Crystal  Symmetry  Method  Remark  Result
P-3m1 SrMg2As2(0001) contacted by Fddd titanium disilicide (111), coincidence cell 4  -  r2SCAN+rVV10 with HSE06 band edges  this method failed a lab check: a barrier's change between two metals on one substrate  electron barrier 0.807 eV; hole barrier 1.05 eV
Hf4Pd  I4/mmm  r2SCAN meta-GGA  -  shear modulus 49 GPa; Young's modulus 128 GPa
R-3m NaInSe2(01-12) contacted by Fm-3m titanium nitride (100)  -  r2SCAN+rVV10 with HSE06 band edges  this method failed a lab check: a barrier's change between two metals on one substrate  electron barrier 0.159 eV; hole barrier 1.62 eV
R-3m GeSb2Te4(0001) on I4/mmm Ba2HfS4(101)  -  r2SCAN+rVV10 with HSE06 band edges  -  valence offset (film less substrate) 0.940 eV; conduction offset (film less substrate) -0.455 eV
iridium monosilicide on a SiGe(110) substrate  -  r2SCAN meta-GGA  -  interface energy 1.14 J/m²
Pnma YFeO3(001) on Fm-3m CeO2(110), fit 2  -  r2SCAN+rVV10  -  work of separation 1.70 J/m²; shortest distance across 2.32 Å; interface dipole 1.55 eV
P212121 silver metasilicate (010) on a R-3c alumina(01-12) substrate  -  r2SCAN+rVV10  -  work of separation 1.54 J/m²; shortest distance across 1.81 Å; interface dipole 0.431 eV
Pnma tin selenide (100) on a F-43m zinc selenide (110) substrate  -  r2SCAN+rVV10  -  work of separation 0.264 J/m²; shortest distance across 3.27 Å; interface dipole -0.0694 eV
P-3m1 SrMg2Sb2(10-11) on a Cmc21 barium zinc fluoride (110) substrate  -  r2SCAN+rVV10  -  work of separation 0.939 J/m²; shortest distance across 1.89 Å; interface dipole 0.0526 eV
Fm-3m magnesium selenide (100) on an I41/a barium tungstate (001) substrate  -  r2SCAN+rVV10  -  work of separation 1.05 J/m²; shortest distance across 2.07 Å; interface dipole 0.821 eV
Pm-3m RbCaF3(110) on R-3m TlBiTe2(10-14)  -  r2SCAN+rVV10  -  work of separation 0.394 J/m²; shortest distance across 2.48 Å; interface dipole -0.408 eV
Fm-3m zirconium nitride (100) on a Fm-3m copper(100) substrate  -  r2SCAN+rVV10  -  work of separation 2.23 J/m²; shortest distance across 2.26 Å; contact potential -2.58 eV
Cmm2 V2MoO8(010) on R-3m KPrS2(10-14)  -  r2SCAN+rVV10  -  work of separation 0.563 J/m²; shortest distance across 2.32 Å
F-43m cadmium sulfide (110) covered by R-3m potassium bismuth sulfide (10-14)  -  r2SCAN+rVV10 with HSE06 band edges  -  valence offset (film less substrate) -0.223 eV; conduction offset (film less substrate) -0.640 eV
I-42d silver aluminum selenide (110) covered by R-3m KHoS2(0001), coincidence cell 2  -  r2SCAN+rVV10 with HSE06 band edges  4f levels left out  valence offset (film less substrate) 2.09 eV; conduction offset (film less substrate) 2.96 eV
ZnTe0.75Se0.25–MgS0.5Se0.25Te0.25 heterointerface, coherently strained to (001)-oriented ZnTe0.75Se0.25  -  HSE06 + SOC  -  electron barrier from the first layer into the second 0.115 eV; hole barrier from the first layer into the second 1.09 eV; theoretical first layer's gap 1.87 eV; theoretical second layer's gap 3.07 eV
chromium(110)–anatase-type titanium dioxide (001) interface  -  r2SCAN+rVV10  this method failed a lab check: a work of adhesion's change between two substrates  work of separation 2.20 J/m²; work of adhesion (at most twice the metal's surface energy) 2.20 J/m²; contact angle 107 degrees
LaAu4In2  I4/mmm  r2SCAN+rVV10  -  work of adhesion to MgO(001) by r2SCAN+rVV10 0.59 J/m²; energy of the interface with MgO(001) by r2SCAN+rVV10 1.62 J/m²; wetting ratio with MgO(001) by r2SCAN+rVV10 0.31
R-3 barium hexafluorostannate (11-20) on a P-3m1 CaCd2P2(0001) substrate  -  r2SCAN+rVV10  -  work of separation 0.323 J/m²; shortest distance across 2.44 Å; interface dipole -0.134 eV
MnCoAl  No. 107  r2SCAN meta-GGA  -  bulk modulus 151 GPa
Fd-3m lanthanum hafnate (110) on a Pn-3m cuprous oxide (110) substrate  -  r2SCAN+rVV10  -  work of separation 1.22 J/m²; shortest distance across 1.77 Å; interface dipole -1.39 eV
ZrS3 on InSe  -  r2SCAN+rVV10  -  binding energy 13.9 meV/Å²; spacing 3.43 Å; interface dipole -0.000714 eV
1L-palladium diselenide/1L-tungsten diselenide  -  r2SCAN+rVV10 with HSE06 band edges  -  electron barrier from the lower sheet into the upper -0.154 eV
Cmcm indium vanadate (010) covered by Cm ScAl3N4(010) [wurtzite (11-20)]  -  r2SCAN+rVV10 with HSE06 band edges  -  valence offset (film less substrate) 1.69 eV; conduction offset (film less substrate) 2.08 eV